DFT results

| compound | space group | case | functional | remark | result |
|---|---|---|---|---|---|
| Nb14MoRh | P4/mmm | Zr substituting for Nb (site 1 of 5), 1 in 28 | PBEsol | - | N(E) within ~0.4 eV of EF 1.045 states/eV per atom |
| (110)-oriented Ca2Hf3O8 surface | C2/m | 5.5 Å film | N12 | - | VBM depth below vacuum 5.70 eV |
| (100)-oriented Sc4Zr5 surface | I4/mmm | 9.5 Å film | PBEsol | - | N(E) within ~0.2 eV of EF 1.442 states/eV per atom |
| (11-20)-oriented C4SiTi2W surface | P3m1 | 8.1 Å film | r2SCAN+rVV10+SOC | - | N(E) within ~0.2 eV of EF 0.385 states/eV per atom |
| Cu3Zn | C2/m | neutral Cu-on-Zn antisite, 32-atom cell, Zn-rich | r2SCAN | - | defect formation enthalpy ΔHf 0.42 eV |
| NbO8TaTiV | Pmm2 | - | r2SCAN | doubtful: it includes the strain energy of another functional's geometry | mixing enthalpy with respect to Pm TiV2NbO8 and Pm TiTa2NbO8 -49.36 meV/atom |
| Bi2Sc3Se | C2/m | S-on-Se substitution, 1 in 6 | r2SCAN | - | lattice constant a 7.122 Å; unit-cell edge length b 12.30 Å; unit-cell parameter c 7.156 Å; average of the 6 shortest interatomic distances from the doping site 2.724 Å; ΔV_atom/V_atom -0.728 % |
| ordered Ta0.125Nb0.875 | I4/mmm | neutral N interstitial, 32-atom cell, Ta-rich | GAM | doubtful: it includes the strain energy of another functional's geometry | defect formation enthalpy ΔHf -0.98 eV |
| CoGa5LaNi | Imm2 | - | PET-OMat-S (machine-learned potential) | - | volume per atom 17.3 Å3/atom |
| Ta2MoMn | P4/mmm | (110) surface, 11.0 Å film | r2SCAN | - | WF 4.63 eV |
| CdGe2O6Sn | C2/c | - | MACE-MPA-0 (machine-learned potential) | without LO-TO splitting | highest phonon wavenumber at q = 0 (without LO–TO splitting) 731 cm^-1 |
| CdZn4Se4Te | I-4m2 | (100) surface, 8.2 Å film | PBEsol+D3(BJ) | - | VBM depth below vacuum 5.42 eV |